Calculated properties

HSE06 ΔSCF on r2SCAN+rVV10 geometries gives a surface Hf atom (bonded to 6 O, and to N of the adsorbate; 1.8 Å below the adsorbate-free surface's top heavy atom) beside the adsorbed product of the step O-Sn(NMe2)3* + H2O → O-Sn(NMe2)2(OH)* + HNMe2 (earlier: Sn(NMe2)4 binds at O-H and loses NMe2 as HNMe2) on hydroxylated m-HfO2(-111) with terminal and bridging OH coverages of 2.3 and 2.3 nm⁻² (coverage 0.76 per nm²) (remark: its lab check passed, but had no case like this; the product may have lower forms; less sure for a transition metal in a compound) a binding energy offset of the hafnium 4f7/2 photoemission peak from the substrate's own peak of 0.13 eV.